Calculated properties

[HSE06 + SOC] InAs/AlAsSb (Sb content 87.5%) interface, (001) orientation, at the in-plane lattice constant of GaSb: barrier height for electrons going from InAs to AlAs0.125Sb0.875 = 1.377 eV, barrier height for holes going from InAs to AlAs0.125Sb0.875 = -0.131 eV, calculated Eg(InAs) = 0.263 eV, calculated Eg(AlAs0.125Sb0.875) = 1.508 eV
[HSE06 + SOC] In0.6875Ga0.3125As0.625P0.375/InGaP (In content 93.75%) interface, (001) orientation, at the in-plane lattice constant of InP: barrier height for electrons going from In0.6875Ga0.3125As0.625P0.375 to In0.9375Ga0.0625P = 0.239 eV, barrier height for holes going from In0.6875Ga0.3125As0.625P0.375 to In0.9375Ga0.0625P = 0.290 eV, calculated Eg(In0.6875Ga0.3125As0.625P0.375) = 0.836 eV, calculated Eg(In0.9375Ga0.0625P) = 1.365 eV
[HSE06 + SOC] AlGaP (Al content 68.75%)/GaAsP (P content 50%) interface, (001) orientation, at the in-plane lattice constant of Al0.0625Ga0.9375P: barrier height for electrons going from Al0.6875Ga0.3125P to GaAs0.5P0.5 = 0.410 eV, barrier height for holes going from Al0.6875Ga0.3125P to GaAs0.5P0.5 = -0.797 eV, calculated Eg(Al0.6875Ga0.3125P) = 2.206 eV, calculated Eg(GaAs0.5P0.5) = 1.819 eV
[HSE06 + SOC] HgZnS (Hg content 56.25%)/ZnSeTe (Te content 25%) interface, (001) orientation, at the in-plane lattice constant of GaAs: barrier height for electrons going from Hg0.5625Zn0.4375S to ZnSe0.75Te0.25 = 1.182 eV, barrier height for holes going from Hg0.5625Zn0.4375S to ZnSe0.75Te0.25 = -0.651 eV, calculated Eg(Hg0.5625Zn0.4375S) = 1.402 eV, calculated Eg(ZnSe0.75Te0.25) = 1.932 eV
[HSE06 + SOC] GeSn (Sn content 9.375%)/SiGe (Ge content 78.125%) interface, (001) orientation, at the in-plane lattice constant of Ge: barrier height for electrons going from Ge0.90625Sn0.09375 to Si0.21875Ge0.78125 = 0.020 eV, barrier height for holes going from Ge0.90625Sn0.09375 to Si0.21875Ge0.78125 = 0.333 eV, calculated Eg(Ge0.90625Sn0.09375) = 0.459 eV, calculated Eg(Si0.21875Ge0.78125) = 0.813 eV
[a dielectric-dependent hybrid + SOC] β-(Al0.125Ga0.875)2O3/β-(Al0.625Ga0.375)2O3 interface, (010) orientation, at the in-plane lattice constant of β-(Al0.125Ga0.875)2O3: barrier height for electrons going from β-(Al0.125Ga0.875)2O3 to β-(Al0.625Ga0.375)2O3 = 1.035 eV, calculated Eg(β-(Al0.125Ga0.875)2O3) = 5.310 eV, calculated Eg(β-(Al0.625Ga0.375)2O3) = 6.448 eV
[HSE06 + SOC] In0.1875Al0.8125As0.5P0.5/In0.3125Al0.6875As0.3125P0.6875 interface, (110) orientation, at the in-plane lattice constant of AlAs0.9375Sb0.0625: barrier height for electrons going from In0.1875Al0.8125As0.5P0.5 to In0.3125Al0.6875As0.3125P0.6875 = -0.004 eV, barrier height for holes going from In0.1875Al0.8125As0.5P0.5 to In0.3125Al0.6875As0.3125P0.6875 = 0.027 eV, calculated Eg(In0.1875Al0.8125As0.5P0.5) = 2.024 eV, calculated Eg(In0.3125Al0.6875As0.3125P0.6875) = 2.046 eV
[a dielectric-dependent hybrid + SOC] Ba0.5Sr0.5TiO3/La0.5Y0.5Al0.75Ga0.25O3 on NdGaO3(001) (remark: this method failed a lab check: barrier for electrons): barrier height for electrons going from Ba0.5Sr0.5TiO3 to La0.5Y0.5Al0.75Ga0.25O3 = 3.049 eV
[a dielectric-dependent hybrid + SOC] β-AlGaO3/β-AlIn0.25Ga0.75O3 interface, (010) orientation, at the in-plane lattice constant of β-AlGaO3: barrier height for electrons going from β-AlGaO3 to β-AlIn0.25Ga0.75O3 = -0.544 eV, calculated Eg(β-AlGaO3) = 6.405 eV, calculated Eg(β-AlIn0.25Ga0.75O3) = 5.922 eV
[HSE06 + SOC] AlGaAs (Al content 87.5%)/GaAs interface, (001) orientation, at the in-plane lattice constant of GaAs: barrier height for electrons going from Al0.875Ga0.125As to GaAs = -0.152 eV, barrier height for holes going from Al0.875Ga0.125As to GaAs = -0.509 eV, calculated Eg(Al0.875Ga0.125As) = 1.965 eV, calculated Eg(GaAs) = 1.304 eV
[HSE06 + SOC] AlGaN (Al content 25%)/AlGaN (Al content 50%) interface, (0001) orientation, at the in-plane lattice constant of Al0.25Ga0.75N: barrier height for electrons going from Al0.25Ga0.75N to Al0.5Ga0.5N = 0.290 eV, calculated Eg(Al0.25Ga0.75N) = 3.766 eV, calculated Eg(Al0.5Ga0.5N) = 4.231 eV
[a dielectric-dependent hybrid + SOC] NaTaO3/KNbO3 interface, (001) orientation, at the in-plane lattice constant of KTaO3 (remark: this method failed a lab check: barrier for electrons): barrier height for electrons going from NaTaO3 to KNbO3 = -0.990 eV